First-principles data

Formula	Space group	Method	Density [g/cm³]	Energy above competing phases [meV/atom]	Cohesive energy [eV/atom]
MgHf2O5	Cmcm, No. 63	r²SCAN	7.23	42	7.13